TASK on r²SCAN geometries run on bulk ZnSe (F-43m) in which 1.56% of the zinc sites are occupied by indium (impurity density 3.4×10²⁰ cm⁻³), periodic array of neutral dopants, at the undoped r2SCAN lattice, no spin-orbit coupling (remark: not checked against measurements; its carriers are neither clearly free nor bound) finished: mean energy of the majority-spin In s level in the conduction band (above the valence band edge) = 2.91 eV, bottom of the majority-spin In s level in the conduction band (above the valence band edge) = 2.83 eV, top of the majority-spin In s level in the conduction band (above the valence band edge) = 2.96 eV, filling of the majority-spin In s level in the conduction band = 95 %, share on In of the majority-spin In s level in the conduction band = 32 %